DFT results

gas-phase proton-transfer reaction Ta(OH)3I2 + H2O → Ta(OH)4I + HI by r2SCAN-D4//ωB97X-D3(BJ) (remark: the same calculation in ωB97M-V missed its lab check on activation energies) -> TS enthalpy at 298 K relative to separated reactants (singlet pathway, step 2 of 2) -34.6 kJ/mol
gas-phase formation of CoCl(CO)3 and Ti(CH2CHCH2)Cl3 from Co(CH2CHCH2)(CO)3 and TiCl4 via ligand exchange by PW6B95-D3(BJ)//ωB97X-D3(BJ) (remark: not checked against measurements) -> TS enthalpy at 298 K relative to separated reactants (singlet pathway, step 2 of 2) 66.3 kJ/mol